## SrLaAsSe (space group R3m), Bi substituting for Se, 1 in 7
HSE06 results
theoretical E_gap (HOMO-LUMO): 0.000 eV
largest local spin magnetic moment μ_spin: 0.267 Bohr magnetons

## HfZr₃Ir₄Sb₄ (space group P4̄2m)
GGA-PBEsol results
bulk modulus B: 152 GPa